With HSE06 on r2SCAN geometries, we obtain for an O atom (bonded to 3 In and 1 Zn; 3.71 Å from the defect) at an O vacancy with one H 2.2 Å away (charge -1; as H on metal; the missing O was bonded to 1 In, 1 Ga and 2 Zn; the metals nearest to the vacant site are Zn at 1.4 Å, Ga at 1.5 Å, Zn at 2.0 Å, In at 2.4 Å and Zn at 3.4 Å) in non-crystalline In–Ga–Zn oxide with [In]:[Ga]:[Zn] = 4:2:3 (remark: such values missed their lab check; a learned potential made the glass; it may ionize in a larger cell; metals trap two of the electrons, and in HSE06 such forms are almost never as stable as charge +1; the sign means little, as η is near 1) a quadrupole coupling C_Q of ¹⁷O of 1.01 MHz.